Relaxed structures from a DFT study of an O vacancy near the interface of amorphous La2O3 on amorphous HfO2

They can include metastable forms and reference structures, such as a clean host or a free molecule. Learned potentials proposed many of the starting structures, and made any amorphous part.

A periodic cell (Hf40La36O133, charge +1, net moment 1 μB), relaxed in r2SCAN:
209
Lattice="11 0 0 0 11 0 0 0 24.8596" pbc="T T T"
La 1.938 9.268 0.033
Hf 9.619 7.142 0.242
O 4.468 6.187 0.319
O 8.239 2.227 0.356
La 1.177 4.822 0.388
O 0.527 7.464 0.78
La 7.588 10.671 0.863
O 0.678 10.892 0.897
La 4.436 1.975 1.119
O 8.884 8.627 1.332
La 7.448 4.389 1.436
O 0.233 3.059 1.516
O 5.898 8.604 1.56
O 9.378 5.709 1.676
O 2.866 8.599 2.018
O 6.022 0.602 2.341
O 4.436 3.744 2.563
La 4.056 6.065 2.803
O 1.572 5.633 2.938
La 0.735 0.752 3.007
O 6.452 5.898 3.147
O 3.228 0.874 3.196
La 7.807 7.825 3.189
La 0.801 7.861 3.18
La 4.545 9.779 3.204
O 9.425 0.137 3.497
O 8.005 3.432 3.494
La 10.494 4.249 3.558
La 7.521 1.171 4.146
O 9.751 7.55 4.405
O 1.065 9.884 4.389
O 0.933 2.641 4.468
O 6.765 9.473 4.49
La 3.393 2.824 4.557
O 3.991 8.189 4.938
O 4.162 5.082 5.017
La 6.511 4.535 5.06
O 5.787 2.465 5.619
La 9.815 9.918 5.676
O 9.88 4.279 5.813
La 2.637 10.345 6.174
O 8.561 0.84 6.307
O 0.73 7.57 6.538
La 5.982 8.416 6.519
O 2.676 1.765 6.602
La 2.835 6.462 6.553
La 9.743 6.424 6.655
La 0.324 2.521 6.822
O 5.106 10.405 7.066
O 0.535 10.649 7.099
O 8.43 8.571 7.234
La 6.639 1.13 7.588
O 1.581 4.47 7.574
O 3.137 8.577 7.794
O 4.388 5.415 8.028
La 3.546 3.269 8.284
La 0.772 8.77 8.603
O 9.691 6.256 8.986
O 5.884 7.94 9.081
O 0.481 2.184 9.192
O 7.523 2.541 9.234
O 4.479 1.333 9.441
La 4.483 9.886 9.424
O 7.06 10.752 9.519
La 8.076 8.71 9.644
La 7.892 4.788 9.717
La 0.607 4.945 10.03
O 1.865 7.021 10.04
O 10.147 9.771 10.041
O 2.184 10.196 10.001
La 9.508 1.119 10.059
La 4.175 6.447 10.068
O 2.777 3.84 10.441
O 9.617 3.726 10.713
La 2.001 1.31 10.769
O 5.889 4.221 11.105
La 6.082 1.842 11.186
O 3.993 8.52 11.592
O 7.846 6.002 11.756
La 1.46 8.773 11.796
O 8.316 1.252 12.053
O 0.063 1.308 12.218
O 3.832 1.589 12.321
O 7.72 9.552 12.334
O 4.391 5.853 12.445
O 10.858 7.138 12.379
O 0.99 4.697 12.502
La 3.127 3.835 12.869
Hf 6.377 5.17 12.866
La 9.7 3.267 12.956
La 8.707 7.697 13.13
O 2.05 10.715 13.192
O 7.209 3.338 13.339
Hf 4.278 7.685 13.383
Hf 8.045 0.035 13.573
O 6.037 0.782 13.589
O 6.264 7.206 13.703
O 2.262 7.529 13.659
Hf 0.774 6.199 13.886
Hf 3.904 0.369 13.984
Hf 0.42 0.553 14.127
O 9.894 9.893 14.125
O 4.438 9.442 14.433
O 9.572 1.487 14.535
O 5.246 4.393 14.519
O 1.297 2.31 14.612
O 10.616 4.594 14.762
O 7.915 5.836 14.844
Hf 6.289 2.476 14.938
O 2.398 5.051 14.927
O 4.172 2.028 15.021
O 10.32 7.266 15.054
O 4.485 7.067 15.517
O 7.657 8.98 15.453
O 7.486 0.802 15.663
Hf 6.598 7.137 15.786
O 2.707 10.881 15.878
Hf 1.133 3.715 16.005
O 8.083 3.348 16.061
Hf 4.139 4.911 16.148
Hf 9.721 8.965 16.058
O 10.98 0.035 16.197
Hf 9.386 5.433 16.177
Hf 3.962 9.108 16.417
O 5.115 0.043 16.453
Hf 9.277 1.462 16.658
O 5.457 3.017 16.86
O 2.927 3.443 16.885
O 0.399 5.687 16.909
Hf 6.83 10.293 17.031
O 8.657 7.191 17.054
Hf 3.767 1.541 17.156
O 10.666 2.93 17.169
O 5.943 5.582 17.24
O 2.234 8.387 17.186
O 5.769 8.475 17.245
O 8.829 10.465 17.426
Hf 1.449 10.361 17.537
O 3.343 6.059 17.657
O 10.85 8.943 17.737
Hf 7.103 3.669 17.863
O 1.84 1.401 18.018
O 8.75 4.89 18.076
O 7.892 1.827 18.2
O 3.491 10.343 18.247
Hf 1.425 6.645 18.299
O 1.42 4.523 19.008
Hf 4.836 6.268 18.983
O 6.237 10.368 18.977
O 10.107 1.075 19.129
O 4.595 1.723 19.132
Hf 0.571 2.646 19.173
Hf 8.871 6.548 19.188
O 8.457 8.534 19.213
Hf 9.848 10.036 19.31
O 0.932 10.342 19.548
O 6.84 6.526 19.687
O 10.843 6.986 19.651
O 7.009 3.434 19.865
O 4.424 4.581 19.858
Hf 4.456 10.827 19.934
O 2.691 6.672 20.103
O 4.764 7.978 20.065
Hf 6.666 8.668 20.136
Hf 8.431 1.883 20.336
O 9.932 3.328 20.307
Hf 5.229 2.864 20.793
Hf 2.411 4.699 20.83
O 8.458 10.783 20.762
O 1.709 2.625 20.851
O 3.143 9.686 21.149
O 10.335 9.161 21.219
O 9.056 5.9 21.276
O 5.724 9.993 21.397
O 0.627 5.242 21.496
Hf 1.214 9.994 21.461
O 6.687 1.698 21.642
O 4.104 1.095 21.654
Hf 3.585 7.681 21.827
O 7.538 7.996 21.797
Hf 10.812 7.065 21.898
O 3.701 3.528 22.062
Hf 10.1 4.075 22.264
O 6.087 4.28 22.269
O 9.081 2.229 22.404
Hf 7.324 5.979 22.439
O 1.52 8.17 22.42
Hf 8.553 9.621 22.508
O 2.96 5.885 22.605
O 1.081 0.463 22.712
O 5.348 6.73 22.674
Hf 2.45 2.062 22.855
Hf 4.98 10.76 23.109
O 9.691 8.133 23.316
O 0.645 3.17 23.359
O 8.364 4.437 23.39
Hf 7.248 2.612 23.452
Hf 4.481 4.813 23.607
O 4.097 8.87 23.64
O 10.586 5.788 23.651
O 6.687 9.496 23.822
O 9.071 10.8 23.934
O 3.348 0.618 24.132
O 6.04 1.024 24.217
O 7.41 6.679 24.401
O 3.06 3.468 24.464
La 10.461 1.51 24.574
Hf 5.682 7.804 24.606
O 5.842 3.653 24.707

A periodic cell (Hf40La36O133, charge +2), relaxed in r2SCAN:
209
Lattice="11 0 0 0 11 0 0 0 24.8596" pbc="T T T"
La 2.017 9.207 0.102
La 1.266 4.701 0.267
O 4.467 6.12 0.287
Hf 9.743 7.13 0.32
O 8.269 2.137 0.352
O 0.649 7.344 0.867
La 7.64 10.53 0.907
La 4.45 1.96 1.001
O 0.894 10.957 0.955
La 7.649 4.333 1.326
O 8.951 8.55 1.422
O 0.212 3.178 1.555
O 6.02 8.498 1.575
O 9.433 5.765 1.825
O 2.965 8.543 2.058
O 5.923 0.521 2.283
O 3.638 3.694 2.386
La 4.08 5.924 2.777
La 0.702 0.887 3.046
O 6.387 5.622 3.003
O 9.431 0.201 3.221
La 7.888 7.528 3.291
La 0.836 7.998 3.348
La 4.658 9.656 3.257
O 8.169 3.378 3.409
La 10.467 4.378 3.665
O 3.187 0.555 3.894
La 7.565 1.26 3.934
O 1.455 5.857 3.923
O 0.898 10.051 4.425
O 9.77 7.977 4.513
La 3.453 2.778 4.606
O 6.523 8.856 4.623
O 0.77 2.697 4.653
O 4.304 5.05 4.965
O 3.623 8.299 5.067
O 5.795 2.318 5.24
La 6.654 4.451 5.177
O 8.753 5.4 5.256
La 9.854 10.076 5.667
La 2.618 10.326 6.02
O 8.491 0.99 6.12
La 2.507 6.28 6.246
O 0.885 7.953 6.412
La 9.94 6.633 6.75
La 5.435 8.194 6.668
O 2.816 2.333 6.865
La 0.548 2.473 7.044
O 5.082 10.409 7.067
O 0.617 10.997 7.143
La 6.633 1.17 7.419
O 0.702 4.962 7.399
O 9.182 8.807 7.573
O 4.22 5.776 7.849
O 6.54 3.501 7.955
O 3.256 8.604 8
La 4.155 3.47 8.443
La 0.822 8.98 8.541
O 9.36 6.319 9.058
O 6.007 8.068 9.056
O 0.523 2.416 9.369
O 7.467 0.216 9.482
La 4.466 9.979 9.468
O 4.546 1.375 9.573
La 7.671 4.833 9.62
La 8.212 8.722 9.637
La 3.853 6.652 9.946
La 0.421 5.016 9.982
O 1.591 7.14 9.999
O 2.171 10.354 10.024
La 9.661 0.97 10.22
O 2.825 4.224 10.285
O 10.315 9.657 10.335
O 9.186 3.446 10.54
La 2.096 1.436 10.776
O 5.831 4.083 11.095
La 6.149 1.762 11.359
O 3.907 8.588 11.557
O 7.839 5.898 11.786
La 1.273 8.865 11.806
O 8.358 1.185 12.157
O 0.08 1.321 12.224
O 4.395 5.904 12.32
O 10.772 7.077 12.343
O 7.683 9.539 12.323
O 3.865 1.674 12.37
O 0.895 4.631 12.415
La 3.124 3.956 12.75
Hf 6.324 5.143 12.83
La 9.603 3.24 12.909
La 8.648 7.652 13.12
O 2.046 10.739 13.2
O 7.159 3.295 13.331
Hf 4.224 7.703 13.323
O 6.028 0.741 13.613
O 2.213 7.475 13.566
O 6.215 7.176 13.671
Hf 8.059 10.95 13.652
Hf 0.718 6.16 13.825
Hf 3.872 0.369 14.004
O 9.892 9.86 14.125
Hf 0.422 0.57 14.159
O 4.409 9.433 14.414
O 5.197 4.372 14.477
O 9.587 1.494 14.56
O 1.338 2.277 14.618
O 10.582 4.551 14.728
O 7.885 5.817 14.841
O 2.375 5.023 14.867
Hf 6.281 2.445 14.966
O 10.308 7.223 15.022
O 4.193 1.986 15.077
O 7.654 8.949 15.428
O 4.443 7.052 15.477
O 7.492 0.762 15.677
Hf 6.548 7.105 15.75
O 2.709 10.861 15.894
Hf 1.122 3.7 15.972
O 8.06 3.318 16.062
Hf 4.111 4.885 16.119
Hf 9.724 8.906 16.071
O 10.986 -0.001 16.207
Hf 9.374 5.411 16.158
Hf 3.953 9.08 16.406
O 5.118 0.004 16.484
Hf 9.286 1.421 16.691
O 5.446 3.015 16.874
O 2.904 3.422 16.87
O 0.394 5.656 16.894
Hf 6.83 10.239 17.038
O 8.692 7.173 17.056
Hf 3.769 1.517 17.166
O 10.681 2.895 17.16
O 5.932 5.565 17.198
O 2.228 8.355 17.17
O 5.758 8.43 17.221
O 8.83 10.404 17.43
O 3.337 6.03 17.642
Hf 1.454 10.324 17.555
O 10.861 8.895 17.747
Hf 7.101 3.652 17.868
O 1.858 1.358 18.039
O 8.76 4.857 18.059
O 7.878 1.794 18.202
Hf 1.424 6.607 18.288
O 3.491 10.28 18.265
O 1.424 4.485 19.005
Hf 4.843 6.239 18.959
O 6.263 10.293 18.99
O 10.109 1.03 19.065
O 4.624 1.661 19.133
Hf 0.585 2.606 19.154
Hf 8.894 6.498 19.191
O 8.485 8.482 19.233
Hf 9.861 9.987 19.321
O 0.937 10.3 19.573
O 6.858 6.484 19.652
O 10.864 6.924 19.668
O 4.466 4.538 19.822
O 7.043 3.41 19.871
Hf 4.48 10.757 19.935
O 2.714 6.624 20.099
O 4.787 7.928 20.075
Hf 6.696 8.597 20.157
Hf 8.447 1.832 20.32
O 9.953 3.259 20.316
O 1.723 2.573 20.841
Hf 5.263 2.812 20.764
Hf 2.437 4.653 20.806
O 8.511 10.74 20.79
O 10.356 9.083 21.238
O 3.169 9.625 21.171
O 9.083 5.817 21.296
O 5.758 9.925 21.407
O 0.66 5.172 21.526
Hf 1.236 9.919 21.481
O 6.715 1.639 21.612
O 4.132 1.028 21.653
Hf 3.615 7.622 21.837
O 7.597 7.924 21.812
Hf 10.839 6.996 21.92
O 3.741 3.481 22.003
Hf 10.119 4.002 22.273
O 6.145 4.198 22.305
O 9.098 2.156 22.415
O 1.551 8.095 22.437
Hf 7.378 5.918 22.486
Hf 8.601 9.553 22.532
O 2.993 5.818 22.605
O 1.108 0.397 22.723
O 5.397 6.652 22.669
Hf 2.493 1.98 22.794
Hf 5.02 10.675 23.115
Hf 7.276 2.525 23.436
O 0.656 3.092 23.375
O 8.405 4.354 23.445
O 9.747 8.072 23.366
Hf 4.528 4.759 23.566
O 10.614 5.714 23.686
O 4.136 8.794 23.662
O 6.731 9.417 23.833
O 9.146 10.694 23.99
O 3.405 0.555 24.135
O 6.084 0.959 24.189
O 3.099 3.353 24.351
O 7.458 6.598 24.436
La 10.492 1.43 24.61
Hf 5.727 7.721 24.64
O 5.847 3.588 24.764

A periodic cell (Hf40La36O133), relaxed in r2SCAN:
209
Lattice="11 0 0 0 11 0 0 0 24.8596" pbc="T T T"
O 8.189 2.199 0.343
O 4.397 6.169 0.289
Hf 9.653 7.163 0.282
La 1.204 4.859 0.407
O 0.534 7.47 0.825
La 7.537 10.62 0.825
O 0.565 10.95 0.864
La 4.436 1.943 1.111
O 8.832 8.646 1.305
La 7.463 4.341 1.44
O 0.22 3.054 1.492
O 5.853 8.547 1.55
O 9.345 5.732 1.695
O 2.816 8.878 1.878
O 6.026 0.563 2.315
O 4.512 3.681 2.556
O 1.622 5.535 2.766
La 4.097 5.992 2.805
La 0.846 0.805 2.968
O 6.474 5.837 3.068
O 3.311 0.876 3.196
La 7.881 7.718 3.203
La 4.53 9.724 3.172
La 1.127 7.858 3.352
O 8.068 3.417 3.497
La 10.538 4.188 3.526
O 9.603 0.395 3.734
La 7.487 1.128 4.147
O 9.886 7.722 4.397
O 6.721 9.379 4.353
O 1.167 9.991 4.401
O 1.089 2.674 4.456
O 3.408 7.875 4.471
La 3.529 2.804 4.576
O 4.241 5.038 5.03
La 6.596 4.593 5.055
O 5.905 2.466 5.586
La 10.03 9.914 5.596
O 10.008 4.215 5.796
La 2.717 10.41 6.196
O 8.001 0.189 6.271
La 3.005 6.545 6.528
O 0.858 7.581 6.453
O 2.805 1.807 6.659
La 9.893 6.369 6.663
La 6.766 8.911 6.653
La 0.487 2.594 6.82
O 5.073 10.436 7.03
O 0.616 10.739 7.115
O 8.977 8.61 7.473
La 6.47 1.263 7.636
O 1.622 4.49 7.626
O 3.121 8.635 7.775
O 4.407 5.394 8.136
La 3.573 3.32 8.374
La 0.753 8.789 8.542
O 9.77 6.128 8.992
O 0.481 2.17 9.205
O 5.987 7.946 9.201
O 7.568 2.51 9.3
La 4.516 9.838 9.378
O 7.183 10.652 9.356
O 4.581 1.308 9.458
La 7.908 4.793 9.692
La 8.18 8.701 9.848
O 2.224 10.191 9.98
La 9.521 1.129 10.059
La 0.616 4.955 10.058
La 4.232 6.488 10.096
O 1.872 7.053 10.053
O 10.283 9.737 10.232
O 2.763 3.774 10.508
O 9.628 3.716 10.744
La 1.997 1.274 10.778
O 5.869 4.228 11.114
La 6.092 1.874 11.24
O 4.003 8.539 11.612
La 1.416 8.772 11.746
O 7.825 6.027 11.755
O 8.316 1.232 12.061
O 0.066 1.325 12.242
O 3.833 1.577 12.329
O 7.723 9.543 12.339
O 10.823 7.111 12.385
O 0.993 4.698 12.528
O 4.377 5.855 12.465
La 3.117 3.82 12.886
Hf 6.365 5.179 12.867
La 9.7 3.266 12.962
La 8.698 7.677 13.174
O 2.041 10.716 13.191
O 7.191 3.335 13.335
Hf 4.247 7.691 13.386
Hf 8.047 0.03 13.59
O 6.036 0.776 13.599
O 6.244 7.208 13.718
O 2.237 7.546 13.66
Hf 0.767 6.205 13.892
Hf 3.893 0.358 13.983
Hf 0.417 0.55 14.131
O 9.882 9.887 14.138
O 4.436 9.44 14.448
O 9.559 1.475 14.545
O 5.241 4.392 14.526
O 1.286 2.306 14.633
O 10.604 4.596 14.77
O 7.901 5.834 14.848
Hf 6.278 2.475 14.942
O 2.386 5.056 14.941
O 4.158 2.022 15.018
O 10.308 7.265 15.069
O 4.465 7.067 15.529
O 7.642 8.977 15.457
O 7.474 0.799 15.669
Hf 6.575 7.134 15.792
O 2.687 10.874 15.875
Hf 1.12 3.72 16.015
O 8.066 3.348 16.061
Hf 4.125 4.91 16.149
Hf 9.706 8.964 16.069
O 10.962 0.029 16.205
Hf 9.371 5.426 16.184
Hf 3.944 9.103 16.422
O 5.097 0.043 16.457
Hf 9.262 1.46 16.671
O 5.44 3.012 16.858
O 2.917 3.442 16.888
O 0.379 5.686 16.913
Hf 6.811 10.291 17.032
O 8.638 7.186 17.058
Hf 3.748 1.539 17.153
O 10.642 2.939 17.164
O 5.923 5.577 17.24
O 2.213 8.383 17.187
O 5.752 8.474 17.248
O 8.809 10.457 17.426
Hf 1.43 10.359 17.535
O 3.321 6.055 17.653
O 10.834 8.937 17.744
Hf 7.081 3.671 17.863
O 1.82 1.401 18.004
O 8.733 4.885 18.08
O 7.857 1.822 18.193
O 3.469 10.339 18.246
Hf 1.403 6.642 18.303
O 1.397 4.517 19
Hf 4.805 6.262 18.988
O 6.222 10.363 18.975
O 10.078 1.079 19.088
O 4.576 1.716 19.122
Hf 0.55 2.644 19.168
Hf 8.848 6.545 19.191
O 8.435 8.532 19.211
Hf 9.821 10.039 19.305
O 0.904 10.36 19.542
O 10.819 6.979 19.645
O 6.812 6.526 19.666
O 6.988 3.44 19.858
O 4.398 4.569 19.852
Hf 4.441 10.822 19.932
O 2.675 6.657 20.09
O 4.735 7.976 20.06
Hf 6.64 8.653 20.131
Hf 8.407 1.886 20.331
O 9.918 3.322 20.299
O 1.692 2.614 20.835
Hf 5.206 2.856 20.787
Hf 2.384 4.689 20.83
O 8.45 10.79 20.753
O 3.124 9.684 21.143
O 10.309 9.152 21.207
O 9.027 5.891 21.275
Hf 1.193 9.983 21.443
O 5.709 9.986 21.389
O 0.599 5.242 21.483
O 4.084 1.085 21.641
O 6.667 1.689 21.616
Hf 3.56 7.665 21.83
O 7.522 7.982 21.788
Hf 10.778 7.06 21.906
O 3.675 3.513 22.053
Hf 10.08 4.077 22.263
O 6.069 4.261 22.261
O 9.049 2.235 22.383
O 1.495 8.15 22.381
Hf 7.301 5.968 22.458
Hf 8.536 9.61 22.496
O 2.931 5.866 22.592
O 5.319 6.706 22.65
O 1.049 0.445 22.697
Hf 2.417 2.054 22.853
Hf 4.932 10.729 23.098
O 0.631 3.165 23.328
O 9.694 8.157 23.335
Hf 7.212 2.596 23.439
O 8.347 4.421 23.397
Hf 4.457 4.786 23.602
O 10.561 5.8 23.647
O 4.048 8.843 23.616
O 6.634 9.471 23.807
O 9.011 10.823 23.896
O 3.304 0.602 24.113
O 5.997 1.006 24.183
O 7.365 6.669 24.388
O 3.045 3.443 24.456
La 10.406 1.544 24.566
Hf 5.632 7.775 24.602
O 5.822 3.641 24.693
La 1.816 9.329 24.828

A periodic cell (Hf40La36O133), relaxed in r2SCAN:
209
Lattice="11 0 0 0 11 0 0 0 24.8596" pbc="T T T"
La 1.981 9.251 0.047
O 8.258 2.202 0.342
O 4.432 6.204 0.28
Hf 9.638 7.154 0.251
La 1.188 4.793 0.415
O 0.548 7.475 0.745
La 7.595 10.65 0.897
O 0.703 10.87 0.89
La 4.395 1.962 1.116
La 7.553 4.371 1.401
O 8.903 8.602 1.38
O 0.242 3.04 1.494
O 5.911 8.629 1.546
O 9.442 5.708 1.672
O 2.881 8.568 2.032
O 6.031 0.644 2.342
O 3.979 3.754 2.436
La 3.974 6.047 2.764
La 0.734 0.742 3.006
O 1.478 5.69 2.962
O 6.378 5.809 3.007
O 3.241 0.824 3.205
La 7.757 7.766 3.227
La 0.724 7.898 3.157
La 4.557 9.769 3.234
O 9.417 0.163 3.451
O 8.064 3.446 3.485
La 10.529 4.24 3.585
La 7.54 1.205 4.146
O 9.726 7.634 4.414
O 1.048 9.895 4.399
O 0.956 2.6 4.463
O 6.757 9.458 4.481
La 3.39 2.789 4.558
La 6.456 4.546 5.012
O 4.111 5.068 4.967
O 3.969 8.232 4.986
O 5.773 2.462 5.656
La 9.807 9.915 5.684
O 10.037 4.298 5.823
La 2.634 10.325 6.193
O 8.57 0.867 6.293
La 2.788 6.479 6.519
O 0.693 7.606 6.541
O 2.671 1.768 6.631
La 5.992 8.381 6.558
La 9.683 6.412 6.651
La 0.347 2.505 6.835
O 5.089 10.42 7.088
O 0.523 10.654 7.119
O 8.437 8.654 7.297
La 6.651 1.125 7.579
O 1.597 4.45 7.617
O 3.105 8.566 7.822
O 4.307 5.493 8.013
La 3.581 3.303 8.262
La 0.732 8.76 8.605
O 9.698 6.252 8.982
O 5.867 7.964 9.09
O 0.463 2.183 9.212
O 7.536 2.506 9.268
La 4.469 9.912 9.415
O 4.441 1.352 9.467
O 7.005 10.759 9.568
La 7.881 4.772 9.683
La 8.053 8.72 9.667
La 0.602 4.939 9.999
La 4.14 6.496 10.043
O 2.161 10.207 10.006
La 9.518 1.114 10.072
O 1.831 7.04 10.07
O 10.138 9.76 10.099
O 2.781 3.846 10.436
La 2.02 1.328 10.745
O 9.621 3.732 10.716
O 5.88 4.208 11.098
La 6.088 1.821 11.176
O 3.981 8.548 11.6
O 7.819 6.033 11.729
La 1.435 8.794 11.792
O 8.328 1.252 12.071
O 0.073 1.314 12.226
O 3.831 1.595 12.334
O 4.389 5.87 12.428
O 10.845 7.144 12.39
O 7.702 9.556 12.36
O 0.991 4.702 12.499
La 3.132 3.85 12.839
Hf 6.371 5.174 12.835
La 9.706 3.273 12.945
La 8.7 7.699 13.129
O 2.054 10.712 13.214
O 7.218 3.355 13.337
Hf 4.27 7.695 13.373
Hf 8.048 0.04 13.585
O 6.042 0.794 13.598
O 6.257 7.207 13.704
O 2.259 7.535 13.657
Hf 0.775 6.203 13.878
Hf 3.906 0.376 13.985
Hf 0.423 0.56 14.123
O 9.895 9.898 14.13
O 4.446 9.448 14.438
O 9.579 1.496 14.547
O 5.247 4.397 14.507
O 1.307 2.308 14.619
O 10.62 4.597 14.763
O 7.924 5.849 14.846
Hf 6.297 2.489 14.932
O 2.404 5.051 14.923
O 4.181 2.027 15.033
O 10.325 7.269 15.059
O 4.483 7.072 15.516
O 7.663 8.978 15.461
O 7.491 0.804 15.671
Hf 6.593 7.136 15.778
O 2.719 10.886 15.892
Hf 1.139 3.719 15.999
O 8.086 3.354 16.062
Hf 4.14 4.909 16.137
Hf 9.729 8.964 16.062
O 10.988 0.033 16.203
Hf 9.392 5.441 16.177
Hf 3.969 9.11 16.417
O 5.124 0.04 16.467
Hf 9.286 1.461 16.66
O 5.463 3.023 16.86
O 2.93 3.443 16.885
O 0.405 5.689 16.909
Hf 6.84 10.289 17.031
O 8.673 7.194 17.064
Hf 3.774 1.542 17.155
O 10.677 2.928 17.169
O 5.948 5.583 17.228
O 2.239 8.387 17.183
O 5.773 8.47 17.248
O 8.837 10.465 17.431
Hf 1.456 10.361 17.542
O 3.345 6.056 17.649
O 10.859 8.941 17.742
Hf 7.111 3.672 17.863
O 1.851 1.398 18.026
O 8.76 4.889 18.075
O 7.901 1.831 18.202
Hf 1.431 6.649 18.296
O 3.497 10.333 18.256
O 1.426 4.524 19.003
Hf 4.842 6.272 18.97
O 6.251 10.364 18.979
O 10.117 1.073 19.127
O 4.609 1.719 19.13
Hf 0.579 2.648 19.17
Hf 8.881 6.545 19.189
O 8.47 8.533 19.219
Hf 9.858 10.034 19.317
O 0.941 10.337 19.554
O 6.847 6.528 19.664
O 10.852 6.981 19.654
O 4.443 4.581 19.844
O 7.024 3.439 19.867
Hf 4.469 10.822 19.934
O 2.701 6.673 20.092
O 4.773 7.975 20.062
Hf 6.676 8.659 20.132
Hf 8.442 1.882 20.338
O 9.946 3.321 20.313
O 1.722 2.624 20.843
Hf 5.244 2.862 20.785
Hf 2.423 4.7 20.821
O 8.473 10.784 20.77
O 10.344 9.154 21.225
O 3.155 9.682 21.15
O 9.06 5.888 21.279
O 5.739 9.986 21.396
O 0.637 5.232 21.494
Hf 1.224 9.981 21.466
O 4.117 1.09 21.649
O 6.695 1.692 21.636
Hf 3.603 7.674 21.825
O 7.547 7.984 21.791
Hf 10.822 7.054 21.906
O 3.717 3.527 22.038
Hf 10.111 4.069 22.277
O 6.104 4.267 22.284
O 9.08 2.224 22.405
O 1.533 8.157 22.42
Hf 7.338 5.973 22.458
Hf 8.55 9.613 22.516
O 2.98 5.877 22.582
O 1.087 0.46 22.702
O 5.368 6.722 22.666
Hf 2.461 2.06 22.836
Hf 4.994 10.755 23.107
O 9.682 8.114 23.31
O 0.646 3.155 23.354
O 8.376 4.428 23.415
Hf 7.248 2.599 23.456
Hf 4.488 4.799 23.609
O 10.6 5.777 23.65
O 4.116 8.863 23.629
O 6.701 9.487 23.819
O 9.083 10.768 23.955
O 3.357 0.607 24.123
O 6.05 1.017 24.21
O 3.06 3.444 24.412
O 7.419 6.674 24.413
La 10.478 1.481 24.568
Hf 5.689 7.797 24.612
O 5.844 3.654 24.737
